Crystal & Symmetry & System & Functional & Bulk elastic modulus [GPa] \\
\hline
intermetallic Ta2V3Al15 & I4/mmm, no. 139 & - & PBE & 125 \\
KNb(BO3)2 & R-3m, no. 166 & - & r²SCAN & 72 \\
NaBr·H2O & Pmma, no. 51 & - & r2SCAN+rVV10 & 22 \\
PbMg(CO3)2 & R-3, no. 148 & - & r2SCAN+rVV10 & 95 \\
intermetallic PtAu7In2 & Amm2, no. 38 & NM calculation & r²SCAN & 141 \\
intermetallic MgZr3Pd4 & Im-3m, no. 229 & - & r²SCAN & 139 \\
MoO2Cl2 & Cmc21 & - & r2SCAN+rVV10 & 18 \\
gadolinium tantalum nitride (Gd3Ta2N6) & I4/mmm, no. 139 & - & r²SCAN & 187 \\
HgB2O3F2 & Cm, no. 8 & - & r2SCAN+rVV10 & 54 \\
HoTiO3Cl & C2/m, no. 12 & - & r2SCAN+rVV10 & 110 \\
cesium sodium selenide (CsNaSe) & P4/nmm, no. 129 & - & PBE & 17 \\
intermetallic ScAl & Cmcm, no. 63 & - & r²SCAN & 79 \\
molybdenum ruthenium phosphide (MoRuP) & P-62m, no. 189 & - & r²SCAN & 273 \\
intermetallic CsBaBi & P-62m, no. 189 & - & r2SCAN+rVV10 & 18 \\
KPt2Zn3 & P6/mmm & - & r²SCAN & 76 \\
Rb2TaNF4 & P4mm, no. 99 & - & r2SCAN+rVV10 & 29 \\